Calculated properties

Q: What does LAK on r²SCAN geometries give for an O atom (bonded to 2 In and 1 Ga; 2.02 Å from the defect) at interstitial H (charge +1; as a hydroxyl; nearest metals Zn at 2.6 Å, Ga at 2.6 Å, Zn at 2.7 Å, In at 2.8 Å and In at 3.2 Å) in amorphous phase of InGaZnO₄ (3 K/ps quench) (remark: such values missed their lab check; a learned potential made the glass; includes a lasting rearrangement of the glass)?
A: The electric quadrupole coupling constant C_Q of the O-17 nucleus is 4.15 MHz.